We ran LAK with a full core hole on r²SCAN geometries on an O atom (neighbours Ga at 1.83 Å (which has 4 O), Zn at 2.00 Å (4 O), In at 2.05 Å (4 O)) in amorphous InGaZnO4 (defect-free, quenched sample 7, rearranged to a lower form, 1 eV broadening, energy scale calibrated to ZnO's measured peak) (remark: not checked against measurements; a learned potential made the glass) and found that its oxygen K-edge photoabsorption cross section at peak 1 of 3 is 0.95 Mb, its O K-edge absorption cross section at the 2nd of 3 peaks is 0.99 Mb and its maximum cross-section of the 3rd of 3 peaks in the O K-edge absorption spectrum is 0.39 Mb.